Simulation summary

According to HSE06 on r2SCAN geometries, an O atom (of a hydroxyl; neighbours Ga at 1.88 Å (which has 4 O), Ga at 1.88 Å (4 O); H at 1.015 Å; 1.01 Å from the defect) at interstitial H (charge +1; as a hydroxyl; nearest metals Ga at 2.4 Å, Ga at 2.6 Å, Zn at 2.6 Å, Ga at 2.6 Å and Zn at 3.2 Å) in amorphous Ga-Zn oxide (Ga:Zn = 2:1) (remark: such values missed their lab check; a learned potential made the glass) has a ¹⁷O C_Q of 6.90 MHz and an EFG asymmetry parameter η of 0.34.

At the LAK on r2SCAN geometries level, an O atom (bonded to 1 Ga and 2 Zn; 3.08 Å from the defect) at an O vacancy (charge +2; the missing O was bonded to 2 In and 1 Ga; nearest metals In at 1.7 Å, Ga at 2.1 Å, In at 2.5 Å, Ga at 2.8 Å and Zn at 3.0 Å) in amorphous In-Ga-Zn-O (In:Ga:Zn = 2:3:1) (remark: such values missed their lab check; a learned potential made the glass; includes a lasting rearrangement of the glass) shows a ¹⁷O C_Q of 6.30 MHz.